Li4CdZnIn4Se4S6 (space group P21/m) was studied in DFT-r2SCAN, where its volume equals 24.2 Å³/atom. Within r2SCAN+rVV10, Na6TaSbS8 (space group P-4) is found to have a volume of 22.5 Å³/atom. Within DFT-r2SCAN, As2CsGdOs4Si2 (space group P4/mmm) is found to have a volume of 20.8 Å³/atom. AuRuTa2 (space group I4/mmm) was studied in DFT-r2SCAN, where its volume equals 16.3 Å³/atom. SnGe2O6 (space group P42/mnm) was studied in r2SCAN+rVV10, where its volume equals 10.2 Å³/atom. CuI3Li2 (space group Cmc2_1) was studied in r2SCAN+rVV10, where its volume equals 30.1 Å³/atom. Within DFT-r2SCAN, Co3RuAl4 (space group R-3m) is found to have a volume of 11.8 Å³/atom. HfHo2Os2Re6Sc (space group P3m1) was studied in DFT-PBEsol, where its volume equals 17.2 Å³/atom. Within r2SCAN+rVV10, Pr3SbSe3 (space group C2) is found to have a volume of 27.1 Å³/atom. FeNi2Zn (space group Pmma) was studied in DFT-r2SCAN, where its volume equals 11.5 Å³/atom. Within DFT-r2SCAN, KScTe2 (space group P6_3/mmc) is found to have a volume of 32.7 Å³/atom. C4Hf2O2RbTi3 (space group P-3m1) was studied in DFT-r2SCAN, where its volume equals 12.1 Å³/atom. Er2O7Ti2 pyrochlore was studied in r2SCAN+U, where its volume equals 11.5 Å³/atom. Within DFT-r2SCAN, BInMo (space group Cmmm) is found to have a volume of 14.9 Å³/atom. AlNiRh2 (space group Fm-3m) was studied in DFT-r2SCAN, where its volume equals 12.9 Å³/atom. Within r2SCAN+U, AgIn5O24V6 (space group P-1) is found to have a volume of 13.6 Å³/atom. Cu2HgO4 (space group I4_1/a) was studied in DFT-r2SCAN, where its volume equals 11.1 Å³/atom. CuGdHg6S8Se8Zn8 (space group Cm) was studied in r2SCAN+rVV10, where its volume equals 23.6 Å³/atom. Ag2Ba3O5 (space group Pbca) was studied in DFT-HSE06, where its volume equals 17.8 Å³/atom. Within r2SCAN+D4, Al4FrLiSb2Te4 (space group P1) is found to have a volume of 32.0 Å³/atom. Within DFT-r2SCAN, ZrVGe (space group P4/nmm) is found to have a volume of 17.0 Å³/atom. Within r2SCAN+rVV10, Cd6ZnSb2Te4 (space group C2/c) is found to have a volume of 31.8 Å³/atom. Within r2SCAN+rVV10, HgMg2Se2 (space group P3c1) is found to have a volume of 26.3 Å³/atom. Within DFT-r2SCAN, AgNb2O6 (space group Immm) is found to have a volume of 12.7 Å³/atom.